Simulation summary

Within ωB97M-V//PBE0-D3(BJ), the gas-phase reaction SiI(CH3)3 → C2H6 + SiICH3 (remark: not checked against measurements) is found to have a reaction enthalpy at 298 K of 239.3 kJ mol⁻¹.

Within r²SCAN+rVV10//PBE0-D3(BJ), the gas-phase reaction SiI3CH2CHCH2 → SiI2CH2CHCH2 + I (remark: not checked against measurements) is found to have a reaction enthalpy at 298 K of 278.9 kJ mol⁻¹.